{"compound": "(101) Li₂AuSn₂ surface", "space_group": "I4₁/amd, tetragonal", "system": "top layer Li, then Au", "method": "DFT (r2SCAN)", "isotropic surface stress f (tensile positive) [N/m]": 0.4}
{"compound": "(001) SrLaBi₂S₆ surface", "space_group": "P2₁/c, monoclinic", "system": "top layer Bi (out of BiS), then S, S (out of BiS) and Sr", "method": "r²SCAN+rVV10", "isotropic surface stress f (tensile positive) [N/m]": 0.8}
{"compound": "(10-11) ScRe₂ surface", "space_group": "P6₃/mmc, hexagonal", "system": "top layer a half layer of Re, then ScRe", "method": "DFT (r2SCAN)", "isotropic surface stress f (tensile positive) [N/m]": 2.7}
{"compound": "(0001) CaGaSn surface", "space_group": "P6₃/mmc, hexagonal", "system": "top layer a half layer of Ca, then Sn", "method": "DFT (r2SCAN)", "isotropic surface stress f (tensile positive) [N/m]": -0.4}